Q: What does PBE give for TiRhAl2 (P-6m2)?
A: The DOS within ~0.2 eV of E<sub>F</sub> is 0.813 states/eV per atom and the mean carrier speed at the Fermi energy is 3.337 10⁵ m/s.

Q: What does r2SCAN give for hexagonal close-packed Y ((0001) biaxial strain, ε<sub>∥</sub> = +1.5%, ε<sub>⊥</sub> = 0)?
A: The DOS within ~0.2 eV of E<sub>F</sub> is 1.869 states/eV per atom, the mean carrier speed at the Fermi energy is 2.827 10⁵ m/s, the isotropically averaged Drude plasma energy is 3.824 eV, the intraband plasma frequency ω<sub>p</sub> (E ∥ ab) is 3.135 eV, the free-carrier plasma energy in the c direction is 4.922 eV and the (ρλ)_avg over directions is 11.16 10⁻¹⁶ Ω m².